Calculated properties

formula  symmetry  method  remark  result
Cr3AlC2 MAX phase  P63/mmc  DFT (PBEsol)  -  largest atomic moment 0.55 μB; magnetisation 0.24 T; size of the spin polarisation at Fermi level 9 %; lead of parallel spins over the best other order 10 meV per magnetic atom
Ca8YCr7F40  P-1  r2SCAN+U  the magnetic order is undecided  largest atomic moment 2.39 μB; magnetisation 0.04 T; lead of parallel spins over the best other order -1 meV per magnetic atom